DFT results

BEEF-vdW predicts that a substitutional Li impurity at the Ag site in ZnAgYLa (space group F-43m, #216) (1 out of 8) (remark: doubtful: it includes the strain energy of another functional's geometry) has a substitution energy of 0.57 eV.
PBEsol gives Hf substituting for Zr (7-fold site) in Zr5Ge4 (space group P63/mcm) (1 in 20) a substitution energy of 0.27 eV.
optB88-vdW gives a substitutional Tl impurity at the In site in In2Y6N (space group Fm-3m, #225) (1 out of 8) (remark: doubtful: it includes the strain energy of another functional's geometry) a substitution energy of 0.26 eV.
r²SCAN+D3(BJ)-ATM predicts that a substitutional Au impurity at the Hg site in Zn2HgS2Se (space group P3m1, #156) (1 out of 4) has a substitution energy of 1.17 eV.
SG4 predicts that Bi substituting for Sn (next to 1 Ge and 3 Sn) in Sn5Ge4Si3 (space group Cm) (1 in 15) (remark: doubtful: it includes the strain energy of another functional's geometry) has a substitution energy of 0.59 eV.
optB88-vdW predicts that Pd substituting for Ru in RuCo2NiAl4 (space group P4/mmm) (1 in 4) (remark: doubtful: it includes the strain energy of another functional's geometry) has a substitution energy of -0.24 eV.
HSE06 gives a substitutional Cl impurity at the S site (site 5 of 5) in Zn5HgS5Se (space group P3m1, #156) (1 out of 20) (remark: doubtful: it includes the strain energy of another functional's geometry) a substitution energy of 1.64 eV.
PBEsol predicts that a substitutional Sb impurity at the Sn site in BiSn2Ag (space group P2_1/m, #11) (1 out of 12) has a substitution energy of 0.20 eV.
HSE06 predicts that a substitutional P impurity at the N site (3-fold site) in W2N3 (space group P6_3/mmc, #194) (1 out of 24) (remark: doubtful: it includes the strain energy of another functional's geometry) has a substitution energy of -0.55 eV.
r2SCAN gives a substitutional Ag impurity at the Zn site (next to 2 Ge and 1 Zn) in Zn3La2Ge (space group Pmm2, #25) (1 out of 12) a substitution energy of 0.27 eV.
HSE06 gives a substitutional Pb impurity at the Ta site (site 1 of 2) in MoTa2HfC3 (space group R3m, #160) (1 out of 8) a substitution energy of 3.64 eV.
r2SCAN predicts that a substitutional Li impurity at the Au site (12-fold site) in Cu2Au7 (space group P-62m, #189) (1 out of 21) has a substitution energy of -1.29 eV.
LAK predicts that Pd substituting for Mg (site 1 of 2) in Mg2SiO4 (space group P-3m1) (1 in 8) (remark: doubtful: it includes the strain energy of another functional's geometry) has a substitution energy of 5.41 eV.
SOGGA11 predicts that Rh substituting for Cu in chalcopyrite CuInS2 (space group I-42d) (1 in 8) (remark: doubtful: it includes the strain energy of another functional's geometry) has a substitution energy of 1.66 eV.
r²SCAN+rVV10 gives a substitutional Ru impurity at the Sn site in stannite-type SnHgCu2Te4 (1 out of 4) a substitution energy of 1.37 eV.
r2SCAN predicts that a substitutional Bi impurity at the S site (site 1 of 2) in CdCu2SiS3Te (space group Cm, #8) (1 out of 12) has a substitution energy of 2.69 eV.
SG4 predicts that In substituting for Zn (next to 12 Zn) in TaZn7 (space group Fm-3m) (1 in 28) has a substitution energy of 0.25 eV.
PBEsol predicts that a substitutional Mn impurity at the Ni site in Al8NiZr2 (space group P4/mmm, #123) (1 out of 4) (remark: doubtful) has a substitution energy of 0.70 eV.
HSE06 gives a substitutional Sn impurity at the In site (site 1 of 2) in In3CuAu12 (space group P4/mmm, #123) (1 out of 6) a substitution energy of 0.58 eV.
LDA predicts that a substitutional Ru impurity at the Pb site in PbO2 (space group Pnma, #62) (1 out of 8) (remark: doubtful: it includes the strain energy of another functional's geometry) has a substitution energy of -1.00 eV.
HSE06 predicts that Mn substituting for Si in orthorhombic ZnSiN2 (space group Pna21) (1 in 8) has a substitution energy of 4.53 eV.
PBEsol gives a substitutional As impurity at the Si site (6-fold site) in Ni12Zr2Si7 (space group P-3, #147) (1 out of 14) a substitution energy of 0.51 eV.
mBEEF gives a substitutional Cl impurity at the S site (next to 3 Ta) in Sn2TaS2Se4 (space group P3m1, #156) (1 out of 8) (remark: doubtful: it includes the strain energy of another functional's geometry) a substitution energy of -1.16 eV.
HSE06 gives a substitutional As impurity at the Si site in Ni2Ta2GeSi (space group Pmc2_1, #26) (1 out of 4) (remark: doubtful: it includes the strain energy of another functional's geometry) a substitution energy of 0.41 eV.
WC predicts that a substitutional Mg impurity at the Ti site in rhombohedral TiBaO3 (1 out of 7) (remark: doubtful: it includes the strain energy of another functional's geometry) has a substitution energy of 5.56 eV.
rVV10 predicts that a substitutional Br impurity at the Cl site (site 1 of 3) in WCl4 (space group C2/m, #12) (1 out of 24) has a substitution energy of 0.37 eV.
HSE06 predicts that a substitutional Si impurity at the As site in ZrBaAs2O8 (space group P-3, #147) (1 out of 6) (remark: doubtful: it includes the strain energy of another functional's geometry) has a substitution energy of -2.38 eV.
vdW-DF3-opt2 gives a substitutional B impurity at the Si site (site 8 of 9) in Sn6GeSi9 (space group Cm, #8) (1 out of 27) (remark: doubtful: it includes the strain energy of another functional's geometry) a substitution energy of 1.09 eV.
PET-OMAD-S (machine-learned potential) gives a substitutional Al impurity at the Ge site (site 5 of 5) in Sn3Ge5Si4 (space group Cm, #8) (1 out of 15) a substitution energy of 0.25 eV.
PET-MAD-S 1.6 (machine-learned potential) gives a substitutional Ga impurity at the Ge site in AgNiCaGe (space group P4/nmm, #129) (1 out of 8) a substitution energy of 0.31 eV.
r2SCAN predicts that a substitutional Te impurity at the I site in H6AlO4I (space group C2/c, #15) (1 out of 4) has a substitution energy of 2.44 eV.
HSE06 predicts that Si substituting for N in Sr3NBi (space group Pm-3m) (1 in 7) (remark: doubtful: it includes the strain energy of another functional's geometry) has a substitution energy of 3.35 eV.